Calculated properties

Within DFT (PBEsol), a neutral Zr-site vacancy (VZr) in HfZrTiN₃ (P3m1) (24-atom simulation cell) is found to have a near-Fermi-level density of states (DOS, window half-width ≈ 0.4 eV) of 0.315 states/eV per atom.
CoO8I2 (R-3) was studied in rev-vdW-DF2, where its magnetic moment equals 0.06 μB per atom.
Within DFT-LDA, the (110) surface of AlSb (F-43m) (4.4 Å film) is found to have a calculated band gap of 1.36 eV. In the lab, bulk AlSb (sphalerite, F-43m) shows a band gap of 1.6 eV (298 K).
Within DFT (PBE), the (010) surface of niobium diarsenide (NbAs₂) (C2/m) (3.4 Å slab) is found to have a work function of 5.02 eV.